First-principles data

Ge2 Ni2 Np1(1 0 0) surface (I4/mmm), 4.0 Å thick layer
functional: DFT-PBEsol
remark: not the ground state; doubtful
largest single-site spin moment (m_max): 3.467 μ_B

Ag7 Al8 Ni1 (Pm-3m)
functional: DFT-r2SCAN
formation enthalpy: 0.00 eV atom⁻¹

alpha-Zn3BPO7, S at the O position (SO) (site 1 of 9), site fraction 1/28
functional: GAM
remark: doubtful: it includes the strain energy of another functional's geometry
energy of substitution: 2.94 eV

La6 O2 Sn3(1 0 1) surface (I4/mmm), 9.5 Å thick layer
functional: DFT-PBEsol
specific surface energy: 0.81 J m-2